Sc5Ni2Si (space group I4/mcm) by DFT-r2SCAN -> resistivity × MFP, worst axis 25.7 ×10⁻¹⁶ Ω m²
Ni2RhTa2 (space group P4/mbm) by DFT-r2SCAN -> resistivity × MFP, worst axis 33.7 ×10⁻¹⁶ Ω m²
Sc5Tl6 (space group Immm) by DFT-r2SCAN -> resistivity × MFP, worst axis 36.8 ×10⁻¹⁶ Ω m²
ErNiB4 (space group I4/mmm) by DFT-r2SCAN -> resistivity × MFP, worst axis 22.9 ×10⁻¹⁶ Ω m²
In9La2Mg (space group P4/mmm) by DFT-r2SCAN -> resistivity × MFP, worst axis 20.3 ×10⁻¹⁶ Ω m²
C2Se3TeY6 (space group C2/m) by DFT-r2SCAN -> resistivity × MFP, worst axis 44.5 ×10⁻¹⁶ Ω m²
AlGe2Sc2 (space group C2/m) by DFT-r2SCAN -> resistivity × MFP, worst axis 34.6 ×10⁻¹⁶ Ω m²
YZnIn (space group P-6m2) by DFT-r2SCAN -> resistivity × MFP, worst axis 15.9 ×10⁻¹⁶ Ω m², spin polarisation of the current -8 %